1. Sc3Pd2Al3Ga (P-6): SevenNet-0 (machine-learned potential) B_0 97 GPa
2. ZrOTe (P4/nmm), atomically thin sheet, 2 ML: GGA-PBEsol electron affinity 4.5 eV
3. Ta4Nb5 (P-3m1), (10-10) surface, 8.0 Å film: r²SCAN WF 3.8 eV
4. Ir8Cu (I4/mmm), (100) surface plane, t_film = 16.2 Å: r2SCAN+SOC (remark: doubtful: it includes the strain energy of another functional's geometry) surface formation energy 3.0 J/m^2
5. silver bromide (AgBr), (110)-cut slab, ca. 14 Å thick: GGA-PBEsol electron affinity 4.8 eV
6. CrPt6Sb (P4/mmm), neutral Pt vacancy (V_Pt) (next to 8 Pt and 4 Sb), 32-atom simulation cell, with respect to the elemental phases: HSE06 (remark: doubtful: it includes the strain energy of another functional's geometry) defect formation energy 0.5 eV
7. RbMgCrF6 (P312): TASK maximum site-projected spin moment 3.014 μB
8. Mg5ZrTa3 (Imm2): r²SCAN D(E) averaged from about 0.4 eV below to about 0.4 eV above E_F 0.539 states/eV per atom, G_VRH 50.80 GPa, Hill-averaged Young's modulus 124.3 GPa, ΔE_mix vs. I4/mmm Mg5Zr4 and I4/mmm Mg5Ta4 6.058 meV/atom, ν_H 0.224, longitudinal sound velocity v_l (polycrystalline) 4.585 km/s